- NbTa2Ge2 (#127), (100) surface plane, thickness t = 3.4 Å: WC vacuum work function 4.58 eV
- Zr3Ti2S10 (C2/m): DFT-LDA (remark: doubtful: it includes the strain energy of another functional's geometry) formation energy per atom -1.64 eV per atom